At the DFT (LDA) level, the (001) surface of IrPt8 in I4/mmm (5.8 Å film) (remark: doubtful: it includes the strain energy of another functional's geometry) shows an E_surf of 2.8 J/m2.